When GaAl7P8 [P3m1] is calculated with PET-OMAD-S (machine-learned potential), the elastic tensor component C44 is 33.76 GPa, the ν_VRH is 0.285, the calculated Vickers hardness (empirical relation) is 6.162 GPa, the longitudinal sound speed in the polycrystalline material is 7.270 km s⁻¹, the polycrystalline transverse sound velocity is 3.983 km s⁻¹ and the Debye characteristic temperature from elastic data is 483.6 K.
When ordered Hg0.5Cd0.5S0.75Se0.25 [P3m1, no. 156] is calculated with DFT-PBEsol, the elastic tensor component C44 is 13.17 GPa, the ν_VRH is 0.376, the longitudinal sound speed in the polycrystalline material is 3.497 km s⁻¹, the polycrystalline transverse sound velocity is 1.561 km s⁻¹ and the Debye characteristic temperature from elastic data is 177.3 K.
We ran DFT-PBEsol on Ti2PdAg [Fm-3m] and found that its elastic tensor component C44 is 38.37 GPa.
We ran MACE-MPA-0 (machine-learned potential) on Zr3CuZn2 [P4mm] and found that its elastic tensor component C44 is 52.95 GPa, its ν_VRH is 0.321, its longitudinal sound speed in the polycrystalline material is 4.391 km s⁻¹, its polycrystalline transverse sound velocity is 2.256 km s⁻¹ and its Debye characteristic temperature from elastic data is 285.3 K.
When Hf2WSe4Te2 [P3m1, no. 156] is calculated with rVV10, the elastic tensor component C44 is 14.07 GPa and the ν_VRH is 0.233.
When MgRh2Al [Fm-3m, no. 225] is calculated with DFT-r2SCAN, the elastic tensor component C44 is 99.85 GPa, the ν_VRH is 0.259, the longitudinal sound speed in the polycrystalline material is 6.302 km s⁻¹, the polycrystalline transverse sound velocity is 3.593 km s⁻¹ and the Debye characteristic temperature from elastic data is 496.0 K.
When Ta2P3 [P-6m2, no. 187] is calculated with MACE-MPA-0 (machine-learned potential), the elastic tensor component C44 is 65.01 GPa, the ν_VRH is 0.293, the longitudinal sound speed in the polycrystalline material is 5.060 km s⁻¹, the polycrystalline transverse sound velocity is 2.737 km s⁻¹ and the Debye characteristic temperature from elastic data is 357.2 K.
When Cd2Zn3Te5 [R3m] is calculated with PET-OMAD-S (machine-learned potential), the elastic tensor component C44 is 15.78 GPa, the ν_VRH is 0.317, the longitudinal sound speed in the polycrystalline material is 3.441 km s⁻¹, the polycrystalline transverse sound velocity is 1.782 km s⁻¹ and the Debye characteristic temperature from elastic data is 190.2 K.
We ran PET-OMat-S (machine-learned potential) on Nb4VCN4 [P-6m2, no. 187] and found that its elastic tensor component C44 is 169.0 GPa, its ν_VRH is 0.237, its longitudinal sound speed in the polycrystalline material is 8.586 km s⁻¹, its polycrystalline transverse sound velocity is 5.040 km s⁻¹ and its Debye characteristic temperature from elastic data is 753.1 K.
When Cu2ZnHfSe4 [I-42m, no. 121] is calculated with MACE-MPA-0 (machine-learned potential), the elastic tensor component C44 is 16.16 GPa, the ν_VRH is 0.385, the longitudinal sound speed in the polycrystalline material is 3.617 km s⁻¹, the polycrystalline transverse sound velocity is 1.565 km s⁻¹ and the Debye characteristic temperature from elastic data is 183.3 K.
When ordered GaP0.4As0.2Sb0.4 [R3m, no. 160] is calculated with PET-MAD-S 1.6 (machine-learned potential), the elastic tensor component C44 is 35.00 GPa, the ν_VRH is 0.242, the calculated Vickers hardness (empirical relation) is 5.792 GPa, the longitudinal sound speed in the polycrystalline material is 4.735 km s⁻¹, the polycrystalline transverse sound velocity is 2.762 km s⁻¹ and the Debye characteristic temperature from elastic data is 315.9 K.
When ordered Ga0.6Al0.4As0.8Sb0.2 [R3m, no. 160] is calculated with DFT-PBEsol, the elastic tensor component C44 is 33.22 GPa, the ν_VRH is 0.261, the calculated Vickers hardness (empirical relation) is 5.553 GPa, the longitudinal sound speed in the polycrystalline material is 4.894 km s⁻¹, the polycrystalline transverse sound velocity is 2.784 km s⁻¹ and the Debye characteristic temperature from elastic data is 319.6 K.
We ran PET-OMat-S (machine-learned potential) on LaAu2Ag2 [I4/mmm, no. 139] and found that its elastic tensor component C44 is 24.38 GPa and its ν_VRH is 0.422.
When Li2BaTiO4 [I-42m, no. 121] is calculated with SevenNet-l3i5 (machine-learned potential), the elastic tensor component C44 is 23.70 GPa, the ν_VRH is 0.313, the longitudinal sound speed in the polycrystalline material is 5.202 km s⁻¹, the polycrystalline transverse sound velocity is 2.716 km s⁻¹ and the Debye characteristic temperature from elastic data is 377.7 K.
We ran MACE-MPA-0 (machine-learned potential) on YPtAs [P-6m2, no. 187] and found that its elastic tensor component C44 is 41.16 GPa, its ν_VRH is 0.328, its longitudinal sound speed in the polycrystalline material is 4.285 km s⁻¹, its polycrystalline transverse sound velocity is 2.168 km s⁻¹ and its Debye characteristic temperature from elastic data is 264.1 K.
When ordered Cs0.5K0.5NaSe [P4mm, no. 99] is calculated with PET-OMat-S (machine-learned potential), the elastic tensor component C44 is 7.47 GPa, the ν_VRH is 0.294, the longitudinal sound speed in the polycrystalline material is 3.051 km s⁻¹, the polycrystalline transverse sound velocity is 1.649 km s⁻¹ and the Debye characteristic temperature from elastic data is 171.6 K.
When ScTi2PtN [I4/mcm, no. 140] is calculated with DFT-PBEsol, the elastic tensor component C44 is 89.96 GPa, the ν_VRH is 0.284, the longitudinal sound speed in the polycrystalline material is 6.228 km s⁻¹, the polycrystalline transverse sound velocity is 3.423 km s⁻¹ and the Debye characteristic temperature from elastic data is 469.8 K.
When CdInBiTe [R3m] is calculated with PET-OMAD-S (machine-learned potential), the elastic tensor component C44 is 12.21 GPa, the ν_VRH is 0.318, the longitudinal sound speed in the polycrystalline material is 2.869 km s⁻¹, the polycrystalline transverse sound velocity is 1.482 km s⁻¹ and the Debye characteristic temperature from elastic data is 149.4 K.
When ordered InP0.8As0.2 [I-4m2, no. 119] is calculated with GFN1-xTB (tight binding), the elastic tensor component C44 is 28.04 GPa, the ν_VRH is 0.345, the calculated Vickers hardness (empirical relation) is 3.379 GPa, the longitudinal sound speed in the polycrystalline material is 4.446 km s⁻¹, the polycrystalline transverse sound velocity is 2.165 km s⁻¹ and the Debye characteristic temperature from elastic data is 241.7 K.
We ran PET-OMat-S (machine-learned potential) on ordered Sc3Pd2Al0.5In0.5 [I4/mmm, no. 139] and found that its elastic tensor component C44 is 49.36 GPa, its ν_VRH is 0.332, its longitudinal sound speed in the polycrystalline material is 4.785 km s⁻¹, its polycrystalline transverse sound velocity is 2.398 km s⁻¹ and its Debye characteristic temperature from elastic data is 298.7 K.
We ran MACE-MPA-0 (machine-learned potential) on Ti2V2Ru [R-3m, no. 166] and found that its elastic tensor component C44 is 30.56 GPa, its ν_VRH is 0.378, its longitudinal sound speed in the polycrystalline material is 5.398 km s⁻¹, its polycrystalline transverse sound velocity is 2.388 km s⁻¹ and its Debye characteristic temperature from elastic data is 327.8 K.
We ran MACE-MPA-0 (machine-learned potential) on ScHf3Ta2 [P-62m, no. 189] (remark: doubtful: the cell is unstable against strain in DFT) and found that its elastic tensor component C44 is 38.23 GPa, its ν_VRH is 0.383, its longitudinal sound speed in the polycrystalline material is 3.625 km s⁻¹, its polycrystalline transverse sound velocity is 1.576 km s⁻¹ and its Debye characteristic temperature from elastic data is 192.4 K.
When NiPbO3 [R-3, no. 148] is calculated with HISS (remark: doubtful: it relaxed to a cell whose proportions differ from the given one's by over 8%), the elastic tensor component C44 is 2.41 GPa, the maximum phonon frequency at Γ (simulation cell) is 755.4 cm-1 and the ν_VRH is 0.218.
We ran PET-MAD-S 1.6 (machine-learned potential) on Zr2Mo3N5 [P-6m2, no. 187] and found that its elastic tensor component C44 is 99.96 GPa, its ν_VRH is 0.275, its longitudinal sound speed in the polycrystalline material is 7.186 km s⁻¹, its polycrystalline transverse sound velocity is 4.002 km s⁻¹ and its Debye characteristic temperature from elastic data is 597.2 K.